Calculated properties

SiO2 on Si(001) (model 3), O atom (bonded to 2 Si at 1.61 to 1.65 Å with an angle of 162°; 4.6 Å from the defect's centre; 0.6 Å into the amorphous SiO2 from the interface) at a Si vacancy with added H (charge +1; 3.1 Å into the Si from the interface) in a stack by HSE06 ΔSCF (remark: atoms' shifts narrowly missed their lab check; one small model of the interface; atoms move off their sites) => XPS binding-energy shift of O 1s from the same atom's defect-free value 1.05 eV
amorphous oxide with a metal composition of In:Ga:Zn = 2:3:1, O atom (neighbours Ga at 1.92 Å (which has 4 O), Ga at 1.93 Å (4 O), Zn at 2.22 Å (4 O), Zn at 2.25 Å (4 O); 1.72 Å from the defect) at an O vacancy (charge +2; the missing O was bonded to 2 Ga and 1 Zn; nearest metals Ga at 2.0 Å, Zn at 2.1 Å, Zn at 2.7 Å, Ga at 3.2 Å and Ga at 3.2 Å) by r2SCAN ΔSCF (remark: not checked against measurements; a learned potential made the glass; includes a lasting rearrangement of the glass; without the cell's charged background, about 0.2 eV higher per unit of positive charge) => oxygen 1s core-level binding energy minus its mean value in the film without defects 1.12 eV
hydroxylated (0001) surface of hexagonal La2O3 with 10.0 OH groups per nm², surface O atom (bonded to H and 2 La, and to Hf of the adsorbate; donating an H bond to O; 0.1 Å above the adsorbate-free surface's top heavy atom) beside the adsorbed product of the step O-H* + Hf(NEtMe)4 → O-Hf(NEtMe)3* + HNEtMe, coverage 0.83 per nm² by PBEsol ΔSCF on r2SCAN+rVV10 geometries (remark: its lab check passed, but had no case like this; one of several forms of this termination; the surface is metastable, as it has a lower form; the substrate's O line converged slowly; the product may have lower forms; a little less sure, as it converged slowly) => O 1s core-level shift with respect to the substrate line 2.34 eV
Ga2O3 (amorphous), O atom (neighbours Ga at 1.84 Å (which has 4 O), Ga at 1.91 Å (4 O), Ga at 2.01 Å (3 O); 2.95 Å from the defect) at an O vacancy (charge 0; the missing O was bonded to 3 Ga; nearest metals Ga at 1.4 Å, Ga at 1.5 Å, Ga at 2.3 Å, Ga at 3.3 Å and Ga at 3.3 Å) by HSE06 ΔSCF on r2SCAN geometries (remark: not checked against measurements; a learned potential made the glass) => oxygen 1s core-level binding energy minus its mean value in the film without defects 0.41 eV
monoclinic HfO2(010) between TiN(001) electrodes with 3.7 more O per nm², O atom (bonded to 2 Hf at 1.97 to 2.12 Å and 1 La at 2.25 Å; bonded to the added La; 4.4 Å into the monoclinic HfO2(010) from the electrode's outer plane) at La on Hf's site (2.8 Å into the monoclinic HfO2(010) from the electrode's outer plane) in a stack by LAK ΔSCF on r2SCAN geometries (remark: atoms' shifts narrowly missed their lab check; one small model of the interface; the shift's zero is unsure by a few tenths of an eV) => O 1s core-level binding-energy shift ΔE_B from the mean peak position 3 to 5.5 Å from the metal in monoclinic HfO2(010) with the defect absent -0.83 eV
amorphous Al2O3 with an amorphous HfO2 overlayer, O atom (bonded to 2 Al at 1.75 to 1.76 Å and 1 Hf at 2.11 Å; 2.4 Å from the defect's centre; 0.9 Å into the amorphous Al2O3 from the interface) at interstitial H (charge -1; 0.1 Å into the amorphous HfO2 from the interface) in a stack by HSE06 ΔSCF (remark: atoms' shifts narrowly missed their lab check; one small model of the interface; includes a wider rearrangement of the stack) => XPS binding-energy shift of O 1s from the same atom's defect-free value -0.57 eV
hydroxylated rutile SnO2(110), with 4.7 terminal OH and 4.7 bridging OH per nm², O atom (in CH3O3S; bonded to S; accepting an H bond from O; one of 2 alike) of the adsorbed product of the step OH* + MeSO3H → O3SMe* + H2O, coverage 0.78 per nm² by HSE06 ΔSCF on r2SCAN+rVV10 geometries (remark: not checked against measurements; the product may have lower forms) => O 1s XPS chemical shift from O bound to S in gas-phase methanesulfonic acid (MSA) -1.40 eV
monoclinic HfO2(010) sandwiched between W(110) electrodes with 5.6 additional O atoms/nm², O atom (bonded to 2 Hf at 1.95 to 1.99 Å and 1 W at 2.15 Å; 2.0 Å from the defect's centre; 2.2 Å into the monoclinic HfO2(010) from the electrode's outer plane) at an O vacancy (3.9 Å into the monoclinic HfO2(010) from the electrode's outer plane) in a stack by r2SCAN ΔSCF (remark: atoms' shifts narrowly missed their lab check; one small model of the interface; includes a wider rearrangement of the stack; the shift's zero is unsure by a few tenths of an eV) => O 1s core-level binding-energy shift ΔE_B from the mean peak position 3 to 5.5 Å from the metal in monoclinic HfO2(010) with the defect absent -0.27 eV
non-crystalline In-Ga oxide of metal composition In:Ga = 2:1, O atom (neighbours Ga at 1.86 Å (which has 4 O), In at 2.25 Å (5 O), In at 2.35 Å (6 O), In at 2.41 Å (6 O); 2.4 Å from the defect) at an O vacancy (charge 0; the missing O was bonded to 1 In and 2 Ga; nearest metals Ga at 1.7 Å, Ga at 2.0 Å, In at 2.4 Å, In at 2.9 Å and Ga at 3.7 Å) by r2SCAN ΔSCF (remark: not checked against measurements; a learned potential made the glass; it may ionize in a larger cell) => oxygen 1s core-level binding energy minus its mean value in the film without defects 0.08 eV
OSiMe3- and OH-terminated amorphous SiO2 (2.1 and 2.1 per nm², respectively), O atom (in C4H13HfO4; bonded to H, C and Hf) of reacted Hf(OMe)4 (turned into C4H13HfO4 (with H from the slab, on O)), coverage 0.69 per nm² by PBEsol ΔSCF on r2SCAN+rVV10 geometries (remark: not checked against measurements; one small patch, and a learned potential made the glass; the surface is metastable, as it has a lower form; other products may be lower) => O 1s core-level shift with respect to O bound to C and Hf in gaseous hafnium tetramethoxide 1.40 eV
Al2O3 on In-terminated InP(001), O atom (bonded to 2 Al at 1.80 to 1.81 Å and 1 In at 2.25 Å; 2.3 Å from the defect's centre; 1.1 Å into the amorphous Al2O3 from the interface) at an In dangling bond (backed by two P and one O) (charge +1; 0.6 Å into the InP from the interface) in a stack by r2SCAN ΔSCF on HSE06 geometries (remark: atoms' shifts narrowly missed their lab check; one small model of the interface; the defect has rebonded away from its first site) => O 1s binding energy shift relative to the average inside the defect-free amorphous Al2O3 -0.17 eV
amorphous Al2O3 on amorphous InGa3Zn2O8, O atom (bonded to 1 H at 0.99 Å, 1 Al at 1.83 Å and 1 Ga at 1.96 Å; bonded to the added H; at the interface) at an O vacancy with added 2 H (charge +4; 0.7 Å into the amorphous InGa3Zn2O8 from the interface) in a stack by PBEsol ΔSCF on HSE06 geometries (remark: atoms' shifts narrowly missed their lab check; one small model of the interface; includes a wider rearrangement of the stack; the passivant doesn't stay bonded at the defect) => core-level O 1s binding-energy shift (relative to the mean line inside the atom's own layer without the defect) 2.41 eV, initial-state part of the O 1s shift (relative to the mean line inside the atom's own layer without the defect) 1.33 eV, final-state (screening) part of the O 1s shift (relative to the mean line inside the atom's own layer without the defect) 1.08 eV
a-HfO2/ML-WSe2, O atom (bonded to 1 H at 0.96 Å and 2 Hf at 2.13 Å; bonded to the added H; 1.6 Å into the amorphous HfO2 from the interface) at an O vacancy with added H (charge +3; 0.9 Å into the amorphous HfO2 from the interface) in a stack by PBEsol ΔSCF on HSE06+D3(BJ) geometries (remark: atoms' shifts narrowly missed their lab check; one small model of the interface; includes a wider rearrangement of the stack; an unsure alignment; atoms move off their sites; the passivant doesn't stay bonded at the defect) => XPS binding-energy shift of O 1s from the same atom's defect-free value 2.65 eV, initial-state term of ΔE_B(O 1s) relative to the same atom in the defect-free model 1.90 eV, final-state contribution to the O 1s core-level shift relative to the same atom without the defect 0.75 eV
Si4O5N2/Si(001) interface, O atom (bonded to 2 Si at 1.66 Å with an angle of 175°; 1.5 Å from the defect's centre; 2.6 Å into the amorphous Si4O5N2 from the interface) at an O vacancy with added F (charge -1; 2.1 Å into the amorphous Si4O5N2 from the interface) in a stack by PBEsol ΔSCF on HSE06 geometries (remark: atoms' shifts narrowly missed their lab check; one small model of the interface) => O 1s binding energy shift relative to the average inside the defect-free amorphous Si4O5N2 -0.26 eV, O 1s core-level shift in the initial-state approximation, relative to the average for atoms inside the amorphous Si4O5N2 in the absence of the defect 0.27 eV, screening contribution to the O 1s binding-energy shift with respect to the average inside the a-Si4O5N2 without the defect -0.53 eV
C-type Y2O3, Cu_Y, charge -2, on the Y site with 6 O at 2.25 to 2.33 Å, atom: O with 1 Cu at 1.90 Å and 3 Y at 2.24 to 2.33 Å, 1.9 Å from the defect by HSE06 ΔSCF on r2SCAN geometries (remark: such values missed their lab check) => change in oxygen 1s binding energy from its perfect-crystal value -0.45 eV
non-crystalline In-Ga oxide of metal composition In:Ga = 1:2, O atom (neighbours Ga at 1.91 Å (which has 4 O), Ga at 1.93 Å (5 O), In at 2.05 Å (5 O); 1.44 Å from the defect) at an O vacancy (charge +2; the missing O was bonded to 1 In and 2 Ga; nearest metals Ga at 1.7 Å, Ga at 2.0 Å, In at 2.5 Å, Ga at 3.0 Å and Ga at 3.0 Å) by HSE06 ΔSCF on r2SCAN geometries (remark: not checked against measurements; a learned potential made the glass; without the cell's charged background, about 0.2 eV higher per unit of positive charge) => oxygen 1s core-level binding energy minus its mean value in the film without defects 0.58 eV
a-Al2O3/(-201) β-Ga2O3 heterostructure, O atom (bonded to 2 Al at 1.76 Å and 1 Ga at 2.27 Å; 2.1 Å from the defect's centre; 0.9 Å into the amorphous Al2O3 from the interface) at an O vacancy (charge +2; 1.0 Å into the amorphous Al2O3 from the interface) in a stack by PBEsol ΔSCF on HSE06 geometries (remark: atoms' shifts narrowly missed their lab check; one small model of the interface; the glass has partly ordered) => XPS binding-energy shift of O 1s from the same atom's defect-free value 0.71 eV, initial-state term of ΔE_B(O 1s) relative to the same atom in the defect-free model 0.67 eV, final-state contribution to the O 1s core-level shift relative to the same atom without the defect 0.04 eV
amorphous oxide with a metal composition of In:Ga:Zn = 10:1:1, O atom (of a hydroxyl; neighbours In at 2.17 Å (which has 6 O), Ga at 2.28 Å (6 O), In at 2.35 Å (5 O); H at 0.979 Å; 0.98 Å from the defect) at interstitial H (charge -1; as a hydroxyl; nearest metals In at 2.5 Å, In at 2.7 Å, In at 2.8 Å, Ga at 2.8 Å and Ga at 2.9 Å) by LAK ΔSCF on r2SCAN geometries (remark: a learned potential made the glass; it may ionize in a larger cell; metals trap two of the electrons, and in HSE06 such forms are almost never as stable as charge +1; without the cell's charged background, about 0.2 eV higher per unit of positive charge) => oxygen 1s core-level binding energy minus its mean value in the film without defects 1.07 eV
amorphous In-Ga-Zn oxide (In:Ga:Zn = 3:2:1), O atom (neighbours Ga at 1.82 Å (which has 4 O), In at 2.11 Å (6 O), In at 2.22 Å (6 O)), defect-free, quenched sample 7 by r2SCAN ΔSCF (remark: not checked against measurements; a learned potential made the glass) => oxygen 1s core-level binding energy minus its mean value in the film without defects 0.12 eV
amorphous oxide with a metal composition of In:Ga:Zn = 2:1:3, O atom (of a hydroxyl; neighbours Zn at 1.93 Å (which has 5 O), In at 2.10 Å (6 O); H at 0.973 Å; 0.97 Å from the defect) at interstitial H (charge +1; as a hydroxyl; nearest metals Zn at 2.6 Å, Ga at 2.8 Å, In at 2.8 Å, In at 2.8 Å and Ga at 2.9 Å) by HSE06 ΔSCF on r2SCAN geometries (remark: a learned potential made the glass; includes a lasting rearrangement of the glass; without the cell's charged background, about 0.2 eV higher per unit of positive charge) => oxygen 1s core-level binding energy minus its mean value in the film without defects 0.51 eV
bare cubic TaN(100), distorted, O atom (bonded to C, and to Ta of the surface; one of 2 alike) of intact adsorbed CO2, coverage 0.65 per nm² by RPBE ΔSCF on r2SCAN+rVV10 geometries (remark: not checked against measurements; the thin slab distorts; the surface is metastable, as it has a lower form; the slab is probably too thin, so it may be 0.4 eV off; a bond of the surface opens) => ΔBE(O 1s) vs. O bonded to C in CO2(g) (adsorbate-free surface work function Φ added) -6.95 eV
monoclinic-phase HfO2(010) between two Mo(110) electrodes, O atom (bonded to 3 Hf at 2.06 to 2.08 Å; 2.5 Å from the defect's centre; 3.5 Å into the monoclinic HfO2(010) from the electrode's outer plane) at an O vacancy (4.0 Å into the monoclinic HfO2(010) from the electrode's outer plane) in a stack by PBEsol ΔSCF on r2SCAN geometries (remark: atoms' shifts narrowly missed their lab check; one small model of the interface) => XPS binding-energy shift of O 1s from the same atom's defect-free value -0.05 eV, initial-state term of ΔE_B(O 1s) relative to the same atom in the defect-free model 0.07 eV, final-state contribution to the O 1s core-level shift relative to the same atom without the defect -0.12 eV
MgO (Fm-3m), Ti on Mg's site next to interstitial H, charge +1, atom: O with 1 Ti at 2.10 Å and 5 Mg at 2.13 to 2.21 Å, 2.1 Å from the defect by HSE06 ΔSCF on r2SCAN geometries (remark: such values missed their lab check) => change in oxygen 1s binding energy from its perfect-crystal value 0.65 eV
clean (111) surface of iridium, O atom (in C5H7CuO2; bonded to C and Cu; one of 2 alike) of the adsorbed product of the step Cu(acac)2 → Cu(acac)* + acac*, coverage 0.98 per nm² by r2SCAN ΔSCF on r2SCAN+rVV10 geometries (remark: not checked against measurements; the product may have lower forms) => shift in O 1s core ionisation energy (binding energy plus adsorbate-free surface work function) relative to oxygen attached to 2 H in H2O gas -3.35 eV, initial-state O 1s binding energy shift (vs. O bound to 2 H in gaseous H2O, work function of the adsorbate-free surface added) 1.15 eV, final-state (FS) term of the O 1s CLS (ref. O bound to 2 H in H2O gas, adsorbate-free surface WF added) -4.50 eV